Computed values

compound  system  method  result
ZrO$_{2}$ with the monoclinic P21/c structure, Tm acceptors on 6.25% of the cation sublattice, O-site vacancies (1.56%) providing charge compensation  stress-free, one quasi-random Zr30Tm2O63 cell  r2SCAN+rVV10  CN_eff(Tm) 6.3; d$_{mean}$(Tm), bond length 2.224 Å; CN_eff(Zr) 6.6; d$_{mean}$(Zr), bond length 2.141 Å; CN_eff(O) 3.4; d$_{mean}$(O), bond length 2.145 Å
vacancy-compensated Tm-doped HfO$_{2}$ in the antipolar Pbca structure, 6.25% Tm on cation sites, 1.56% V_O on O sites  stress-free, one quasi-random Hf30Tm2O63 cell  r2SCAN+rVV10  CN_eff(Tm) 6.9; d$_{mean}$(Tm), bond length 2.266 Å; CN_eff(Hf) 6.7; d$_{mean}$(Hf), bond length 2.127 Å; CN_eff(O) 3.4; d$_{mean}$(O), bond length 2.132 Å